inward diffusion of F at the Mo(100) surface (the most weakly bound atom of an adsorbed layer of 10.1 F atoms/nm² (8 per cell), with the others left on the surface, from its most stable site up to 2.15 Å deep to that 2.15 to 4.3 Å deep) was studied in BEEF-vdW on rescaled rev-vdW-DF2 geometries (remark: not checked against measurements; not the effective barrier, as the route passes a lower minimum that would trap the atom), where its energy of the saddle point relative to the starting site, without zero-point energy equals 1.37 eV.